- ZrPdSn (space group F-43m), -1% biaxial strain in the (111) plane: evGW@r2SCAN calculated band gap 0.81 eV
- rhombohedral sodium yttrium indium chloride NaYIn2Cl6 (space group R3, #146): evGW@r2SCAN calculated band gap 6.52 eV
- ZrMoS2Te2 (space group P-6m2): r2SCAN+rVV10 calculated band gap 0.00 eV
- rhombohedral BaPdCdGa intermetallic (space group R3m, #160), ε = +2% along [0001], all other strain components zero: optB86b-vdW calculated band gap 0.00 eV
- Sr3Bi2Se6 (space group R-3m): HSE calculated band gap 1.24 eV
- Pb2HgSn3Se6 (space group C2/m), -3% uniaxial strain along [010], other dimensions held: vdW-DF-cx (remark: doubtful: the gap is so narrow that the bands may be crossed or inverted) calculated band gap 0.14 eV
- AuAs (space group I4/mmm): r²SCAN calculated band gap 0.00 eV
- rhombohedral SnGeSi6 (space group R3, #146): HSEsol+SOC calculated band gap 0.00 eV